DFT results

Y3AlN2 in P63/mmc by r²SCAN -> signed spin polarisation of the current (majority +, minority −) 0.00 %, ħω_p (minimum over directions) 1.20 eV, ωp (maximum over directions) 4.40 eV, ρλ figure of merit 19.6 10⁻¹⁶ Ω m², ρ × λ (best axis) 13.8 10⁻¹⁶ Ω m², ρλ figure of merit along the least favorable axis 132.8 10⁻¹⁶ Ω m²
CdZn3(CN2)4 in C2 by an optimally tuned hybrid with spin-orbit coupling -> calculated band gap Eg 5.55 eV